Crystal	Space group	System	Functional	Remark	Result
Ga7AlAs8	F-43m	interstitial Pt, an ordered alloy, with the pure elements as reservoirs	r²SCAN with HSE06 band edges	a lower state may be missing; not checked against measurements	defect formation energy E^f for a mid-gap Fermi level 1.70 eV; preferred defect charge q with the electron chemical potential at mid-gap 0.00 e
Al<sub>7</sub>BN<sub>8</sub>	Cm	Se-on-N substitution (SeN), an ordered alloy, on the 2a site with 1 B + 3 Al neighbours at a mean 1.83 Å, with the pure elements as reservoirs	r²SCAN with HSE06 band edges	a lower state may be missing; not converged with the cell's size; not checked against measurements	defect formation energy E^f for a mid-gap Fermi level 3.54 eV; preferred defect charge q with the electron chemical potential at mid-gap 1 e
ZrSiO4	I41/amd	Mg on Si's site, with the pure elements as reservoirs	r²SCAN with HSE06 band edges	not converged with the cell's size; not checked against measurements	defect formation energy E^f for a mid-gap Fermi level 3.76 eV; preferred defect charge q with the electron chemical potential at mid-gap -2 e
zinc-blende CdS	F-43m	Pb on Cd's site, with the pure elements as reservoirs	DFT-HSE06	not checked against measurements	defect formation energy E^f for a mid-gap Fermi level 1.21 eV; preferred defect charge q with the electron chemical potential at mid-gap 0.00 e; charge-state +2 formation energy (E<sub>F</sub> at the VB maximum) -0.20 eV; charge-state +1 formation energy (E<sub>F</sub> at the VB maximum) 0.32 eV; charge-state 0 formation energy (E<sub>F</sub> at the VB maximum) 1.21 eV
zinc-blende ZnS	-	Pb-on-Zn substitution (PbZn), with the pure elements as reservoirs	rev-vdW-DF2 with HSE06 band edges	not checked against measurements	defect formation energy E^f for a mid-gap Fermi level 2.20 eV; preferred defect charge q with the electron chemical potential at mid-gap 0.00 e
rhombohedral LaAlO3	R-3c	Bi on La's site, with the pure elements as reservoirs	rev-vdW-DF2 with HSE06 band edges	not checked against measurements	defect formation energy E^f for a mid-gap Fermi level 6.43 eV; preferred defect charge q with the electron chemical potential at mid-gap 0.00 e
ordered In<sub>0.25</sub>Al<sub>0.75</sub>As	P-43m	Re-on-In substitution (ReIn), an ordered alloy, with the pure elements as reservoirs	rev-vdW-DF2 with HSE06 band edges	not checked against measurements	defect formation energy E^f for a mid-gap Fermi level 3.37 eV; preferred defect charge q with the electron chemical potential at mid-gap 0.00 e
Si<sub>2</sub>CN<sub>4</sub>	Aea2	Sn-on-C substitution (SnC), with the pure elements as reservoirs	rev-vdW-DF2 with HSE06 band edges	not converged with the cell's size; not checked against measurements	defect formation energy E^f for a mid-gap Fermi level 3.89 eV; preferred defect charge q with the electron chemical potential at mid-gap -1 e
ordered Mg<sub>0.5</sub>Zn<sub>0.5</sub>O	Pmc2<sub>1</sub>	Cd-on-Zn substitution (CdZn), an ordered alloy, with the pure elements as reservoirs	r²SCAN with HSE06 band edges	not checked against measurements	defect formation energy E^f for a mid-gap Fermi level 1.15 eV; preferred defect charge q with the electron chemical potential at mid-gap 0.00 e
rutile GeO<sub>2</sub>	-	Be-on-Ge substitution (BeGe), with the pure elements as reservoirs	rev-vdW-DF2 with HSE06 band edges	not checked against measurements	defect formation energy E^f for a mid-gap Fermi level 1.14 eV; preferred defect charge q with the electron chemical potential at mid-gap -2 e
ordered In<sub>0.5</sub>Al<sub>0.5</sub>P	P-4m2	Sr-on-Al substitution (SrAl), with the pure elements as reservoirs	r²SCAN with HSE06 band edges	not converged with the cell's size; not checked against measurements	defect formation energy E^f for a mid-gap Fermi level 0.91 eV; preferred defect charge q with the electron chemical potential at mid-gap -1 e
ordered AlSb<sub>0.125</sub>As<sub>0.875</sub>	F-43m	O-on-As substitution (OAs), an ordered alloy, on the 24g site with 4 Al neighbours at a mean 2.47 Å, with the pure elements as reservoirs	rev-vdW-DF2 with HSE06 band edges	not checked against measurements	defect formation energy E^f for a mid-gap Fermi level -1.90 eV; preferred defect charge q with the electron chemical potential at mid-gap 1 e